Within LAK on r2SCAN geometries, a Zn atom (bonded to 4 O at 1.93 to 2.00 Å) in amorphous InGaZnO4 of low density (5.24 g/cm³) (defect-free, quenched sample 2) (remark: such values missed their lab check; a learned potential made the glass) is found to have a quadrupole coupling C_Q of ⁶⁷Zn of 26.1 MHz.